Computed values

Crystal & Case & Method & Cl-La separation at the saddle point (bond formed in the reaction) [Å] & Sn-F separation at the saddle point (bond formed in the reaction) [Å] & tin-chlorine distance in the transition-state geometry, for the bond that breaks [Å] & ω_imag at the TS, lower bound on its absolute value [cm-1] \\
\hline
LaF3(0001) surface & ligand transfer F* + SnCl4 → Cl* + SnFCl3, which hands Cl to a top La atom (originally bonded to 9 F), A = 1.33 nm² per surface cell & r2SCAN+rVV10 & 2.71 & 2.24 & 3.24 & 57 \\